DFT results

crystal, system, functional, remark, result
amorphous HfO2 with 6.7 OH per 100 Å² of surface, "reaction O-H* + InMe3 → O-InMe2* + CH4 (InMe3 = trimethylindium) at a full inhibitor layer of aniline (bound by aniline + OH* → C6H6N* + H2O; 4.2 per nm²), cell footprint 1.19 nm², gas pressure set to 10 Pa", transition-state theory on rev-vdW-DF2//r2SCAN+rVV10, not checked against measurements; one patch of a glass that a learned potential made; with estimated vibrations, "activation energy for reaction out of the adsorbed state from the Arrhenius equation at 250 °C 1.42 eV; log10 k_fwd (k_fwd in s⁻¹, adsorbed reactant) at 250 °C -4.5; log10(k_−1/s⁻¹) for the reverse step at 250 °C -5.7; log10 of the probability of reaction per gas-surface collision at 250 °C -16.7"
TiN(100) (clean surface), "reaction SiMe2(C2H4CF3)(NMe2) → SiMe2(C2H4CF3)* + NMe2* (SiMe2(C2H4CF3)(NMe2) = (dimethylamino)dimethyl(3,3,3-trifluoropropyl)silane), cell footprint 1.16 nm², gas pressure set to 10 Pa", transition-state theory on optB88-vdW//r2SCAN+rVV10, r2SCAN+rVV10 missed its lab check on sticking probabilities; with estimated vibrations, "log10 k_fwd (k_fwd in s⁻¹, adsorbed reactant) at 250 °C 0.8"
clean W(110) surface, "reaction C5H7N2* + H2O → IMe + OH* at a full inhibitor layer of 1,3-dimethylimidazol-2-ylidene (bound by IMe → C5H7N2* + ½ H2; 3.4 per nm²), slab cell with a surface area of 1.48 nm²", r2SCAN+rVV10, other bonds change too, Bader charge of the reacting O atom at the transition state -1.21 e; Bader charge of the reacting H atom at the transition state 0.50 e
"amorphous SiO2 with 4.1 OH per nm², carrying the product of O-H* + Ru(EtCp)(NC4H4) → O-Ru(EtCp)* + pyrrole", "reaction Ru(EtCp)* + H2 → RuH(EtCp)* + H* (with that H on an atom that held the fragment), 1.45 nm² cell, gas at 10 Pa", transition-state theory on ωB97M-V//r2SCAN+rVV10, "not checked against measurements; no saddle was found; one patch of a glass that a learned potential made; the precursor's own reaction is doubtful; the product can fall back, so it assumes a further step that takes 1 s; the slab has a lower form", "log10 of the net turnover frequency in s⁻¹ at 150 °C, neglecting competing reactions -17.6; log10 of the net turnover frequency in s⁻¹ at 250 °C, neglecting competing reactions -16.3; log10 of the net turnover frequency in s⁻¹ at 350 °C, neglecting competing reactions -15.4; log10 of the net turnover frequency in s⁻¹ at 450 °C, neglecting competing reactions -14.7"
clean Ru(0001) surface, "bis(cyclopentadienyl)ruthenium adsorbed on a full inhibitor layer of ethanol (bound by EtOH → C2H5O* + ½ H2; 5.7 per nm²), slab cell with a surface area of 1.57 nm²", transition-state theory on rev-vdW-DF2//r2SCAN+rVV10, not checked against measurements; with estimated vibrations, "molecular desorption activation energy from the local Arrhenius slope at 250 °C 0.34 eV; log10[k_des,mol (s⁻¹)] at 150 °C 12.2; log10[k_des,mol (s⁻¹)] at 250 °C 13.0"
clean Cu(111) surface, "reaction Cu(hfac)2 → Cu(hfac)* + hfac* (Cu(hfac)2 = bis(hexafluoroacetylacetonato)copper) at a full inhibitor layer of butanethiol (bound by BuSH → C4H9S* + ½ H2; 6.1 per nm²), cell footprint 1.48 nm², gas pressure set to 10 Pa", transition-state theory on optB88-vdW//r2SCAN+rVV10, "not checked against measurements; a surface atom is drawn up, over an unknown barrier; from a constrained structure, not a true saddle; with estimated vibrations", "log10 k_fwd (k_fwd in s⁻¹, adsorbed reactant) at 250 °C -5.2"